According to DFT (PBEsol), Pb4SSe2Te (space group Cm) (+1.5% biaxial strain in the (100) plane, other dimensions held) has a calculated minimum vertical band gap of 0.411 eV.
At the PBEsol+D3(BJ) level, trigonal ordered GaSe₀.₇₅S₀.₂₅ (space group P3m1) ([11̄00] axis strained uniaxially by +2%) shows a hole effective mass mh* harmonically averaged over directions of 0.205 m₀.
According to PBE+D4, rock-salt LiCl (space group Fm3̄m) (-2% (001) biaxial strain) has a lowest optical-branch frequency at the BZ center (negative for an imaginary mode) of 150.1 cm⁻¹.
At the PBE+U level, monoclinic Pb₃Ti₂SnO₉ (space group Pm) (+2% (001) biaxial strain) shows a conduction-band effective mass of 0.86 m₀.
At the DFT (r2SCAN) level, tetragonal NiRu (space group P4/mmm) (at the lattice parameters of NiFe) shows a magnetic moment per atom of 0.00 μ_B/atom.
According to PBE+D3(BJ), orthorhombic Ag₂H₂PCl (space group Amm2) (P = 12 GPa) has a DOS near EF (about ±0.2 eV) of 0.064 states/eV per atom.
According to r²SCAN+D3(BJ), tetragonal TeBr₂ (space group P4₂/mnm) (P = 2 GPa) has a lattice parameter a of 7.655 angstrom, a lattice parameter c of 3.732 angstrom, a density of 4.365 g/cm³, an average nearest-neighbour interatomic distance of 2.765 angstrom, a minimum distance from Te to its nearest neighbors of 2.765 angstrom and a maximum distance from Te to its first-shell neighbors of 2.765 angstrom. Measurements on TeBr2 (phase not stated) at ambient pressure find a density of 5.24 g/cm³.
According to SevenNet-l3i5 (machine-learned potential), PbSnO2S (space group P4/mmm) has a bulk modulus K of 96 GPa.